Computed values

Within GGA-PBEsol, Li2IrPd [P-6m2] is found to have a phonon-limited resistivity at 77 K by Ziman's formula of 1.28 μΩ cm, a rise of the phonon-limited resistivity with temperature at 300 K of 0.357 % per K, a Drude lifetime of the electrons at 300 K of 15.3 fs, a plasma energy in PBEsol of 6.61 eV and a resistivity at 300 K of a square wire 8 nm wide of 9.6 μΩ cm.